[DFT-LDA] Mg2GeSiN4 (Pc), +0.75% uniaxial strain along [100]: volume per atom = 11.0 Å³/atom
[GFN1-xTB (tight binding)] Ga5AlP3As3 (Pmm2), -2% uniaxial strain along [001]: volume per atom = 22.7 Å³/atom